zirconium ditelluride (P2₁/m, #11) by DFT-r2SCAN -> mean distance from the Te site to its first shell of neighbours 3.001 Å
AgBTe₂ (C2/m, #12) by DFT-r2SCAN -> mean distance from the Te site to its first shell of neighbours 2.302 Å
Na₂MoO₂Te₂ (C2/c, #15) by DFT-PBEsol -> mean distance from the Te site to its first shell of neighbours 2.569 Å
Y2BiSbTe6 (Pm) by DFT-r2SCAN -> mean distance from the Te site to its first shell of neighbours 3.146 Å
MgSbTe2Br (C2/m) by DFT-HSE06 -> mean distance from the Te site to its first shell of neighbours 3.016 Å